DFT results

intermediate formed when Br2 oxidizes the Ge-Se bond of the GeSe model cluster GeH2(OH)-SeGeH3 in water, 3 further explicit waters, etchant at 1 mol/L, multistep oxidation; at this point: with the bond whole / B3LYP-D4/C-PCM / Ge-Se bond distance (bond to the leaving group) 2.466 Å